At the r²SCAN level, the (110) face of Sc<sub>6</sub>In<sub>2</sub>O (Fm-3m, No. 225) shows an electron work function of 3.43 eV.

According to HSE06, Sr<sub>6</sub>La<sub>2</sub>Al<sub>4</sub>O<sub>15</sub> (C2, No. 5) has an E<sub>f</sub> of -3.09 eV per atom.

According to r2SCAN+U, LiNi<sub>3</sub>O<sub>4</sub> (Pm-3m, No. 221) has a bulk elastic modulus of 197 GPa.

At the r2SCAN+U level, SrCu<sub>10</sub>O<sub>6</sub> (C222, No. 21) shows an E<sub>f</sub> of -0.85 eV per atom.

At the r²SCAN level, the (2-21) surface of Sc3ZnAl7Ge (P-1) shows an E<sub>surf</sub> of 1.23 J m-2.

At the r²SCAN level, calcium scandium silicate (Ca<sub>3</sub>Sc<sub>2</sub>Si<sub>3</sub>O<sub>12</sub>) (Ia-3d, No. 230) shows a modulus of elasticity in shear of 81 GPa and a modulus of elasticity in tension of 205 GPa.

At the r2SCAN+U level, CaV2O4 (I41/a) (remark: the magnetic order is undecided) shows a magnetization M of 0.57 μB per atom.

At the PBEsol+U level, beta-sodium ferrite (remark: without LO-TO splitting) shows a highest phonon wavenumber at q = 0 (without LO–TO splitting) of 704 1/cm.

According to r2SCAN+D4, PtAg<sub>2</sub>H<sub>2</sub> (Cmcm, No. 63) has a D<sub>calc</sub> of 11.37 g cm⁻³ and a DOS at the Fermi level of 0.151 per eV per atom.

According to r2SCAN+rVV10, BiMgCdAlTe<sub>2</sub> (P3m1, No. 156) has a D<sub>calc</sub> of 5.23 g cm⁻³.

At the r2SCAN, from the optical spectrum level, Ca<sub>2</sub>Y<sub>2</sub>TeSe<sub>3</sub> (R-3m, No. 166) shows a plasma frequency of the conduction electrons of 2.52 eV.

According to r²SCAN, fluorite-type copper dialuminide has a r2SCAN electron-phonon resistivity at 300 K in the lowest-resistivity direction of 4.02 micro-ohm cm, a ratio of the largest to the smallest principal resistivity calculated with r2SCAN of 1.00, a phonon-limited resistivity at 77 K from the Ziman formula (r2SCAN) of 0.36 micro-ohm cm, a phonon-limited temperature coefficient of resistivity α (r2SCAN, 300 K) of 0.405 % per K, a Drude relaxation time at 300 K of 18.2 fs and a plasma energy ħω_p (r2SCAN) of 8.17 eV.

According to r2SCAN+U, Na<sub>4</sub>MgFe<sub>3</sub>(PO<sub>4</sub>)<sub>4</sub> (P-1, No. 2) (remark: the magnetic order is undecided) has a largest atomic magnetic moment of 3.45 μ_B, a saturation magnetization of 0.15 T and a lowest energy among non-FM spin configurations, referenced to FM of -2 meV per magnetic atom.

At the PBEsol level, MnFeNi<sub>6</sub> (P-6m2, No. 187) shows an average phonon-limited current spin polarization of 80 %, a largest phonon-limited transport spin polarisation along any direction of 85 %, an abs(mean current spin polarization), e–ph scattering only of 80 % and an electrical resistivity due to phonon scattering at 300 K along the least resistive direction of 5.14 micro-ohm cm.

At the r2SCAN+rVV10 level, the (10-2) face of Sb<sub>2</sub>Br<sub>5</sub>Cl (P1, No. 1) shows an E<sub>surf</sub> of 0.12 J m-2.

According to phonons at Γ and the response to a field (r2SCAN), YInN<sub>2</sub> (R-3m, No. 166) (temperature: 600, bands: hse06, carriers: holes, doping: 19) has a static dielectric constant used in AMSET of 35.3 and an effective energy of the polar optical phonons of 72 meV.